Simulation summary

We ran HSE06 on r2SCAN geometries on a Ga atom (bonded to 4 O at 1.82 to 1.91 Å) in low-density amorphous InGaZnO4 (5.53 g/cm³) (defect-free, quenched sample 2) (remark: such values missed their lab check; a learned potential made the glass) and found that its quadrupole coupling C_Q of ⁷¹Ga is -17.3 MHz.